MgPdAu6 [P-6m2] was studied in r²SCAN, where its mean Bader basin volume V$_{Bader}$ of Mg equals 5.6 Å^3, its mean Bader basin volume V$_{Bader}$ of Pd equals 15.4 Å^3 and its mean Bader basin volume V$_{Bader}$ of Au equals 19.3 Å^3. BiCoLa$_{4}$Sn [Cmcm] was studied in r²SCAN, where its mean Bader basin volume V$_{Bader}$ of La equals 25.9 Å^3, its mean Bader basin volume V$_{Bader}$ of Co equals 20.4 Å^3, its mean Bader basin volume V$_{Bader}$ of Sn equals 50.3 Å^3 and its mean Bader basin volume V$_{Bader}$ of Bi equals 49.8 Å^3. Ag$_{3}$GaSr$_{4}$ [Pmm2] was studied in r²SCAN, where its mean Bader basin volume V$_{Bader}$ of Sr equals 23.6 Å^3, its mean Bader basin volume V$_{Bader}$ of Ag equals 39.6 Å^3 and its mean Bader basin volume V$_{Bader}$ of Ga equals 39.0 Å^3. CrN$_{6}$Na$_{3}$Np$_{2}$ [C2/m] was studied in r²SCAN, where its mean Bader basin volume V$_{Bader}$ of Na equals 8.5 Å^3, its mean Bader basin volume V$_{Bader}$ of Cr equals 9.3 Å^3, its mean Bader basin volume V$_{Bader}$ of Np equals 15.0 Å^3 and its mean Bader basin volume V$_{Bader}$ of N equals 15.4 Å^3. Cs$_{2}$F$_{10}$H$_{4}$Ir [P2$_{1}$/c] was studied in r²SCAN, where its mean Bader basin volume V$_{Bader}$ of Cs equals 34.8 Å^3, its mean Bader basin volume V$_{Bader}$ of Ir equals 12.2 Å^3, its mean Bader basin volume V$_{Bader}$ of H equals 1.0 Å^3 and its mean Bader basin volume V$_{Bader}$ of F equals 16.5 Å^3. Within r²SCAN, MoNb$_{4}$Ru [P4/mmm] is found to have a mean Bader basin volume V$_{Bader}$ of Nb of 15.8 Å^3, a mean Bader basin volume V$_{Bader}$ of Mo of 18.2 Å^3 and a mean Bader basin volume V$_{Bader}$ of Ru of 19.5 Å^3. AgSe$_{2}$Te$_{3}$Y$_{6}$ [C2/m] was studied in r2SCAN+rVV10, where its mean Bader basin volume V$_{Bader}$ of Ag equals 36.8 Å^3, its mean Bader basin volume V$_{Bader}$ of Y equals 16.8 Å^3, its mean Bader basin volume V$_{Bader}$ of Te equals 39.8 Å^3 and its mean Bader basin volume V$_{Bader}$ of Se equals 32.4 Å^3. Within r2SCAN+U+rVV10, Cl$_{8}$Ga$_{2}$Ni [C2/c] is found to have a mean Bader basin volume V$_{Bader}$ of Ni of 10.2 Å^3, a mean Bader basin volume V$_{Bader}$ of Ga of 10.9 Å^3 and a mean Bader basin volume V$_{Bader}$ of Cl of 29.6 Å^3.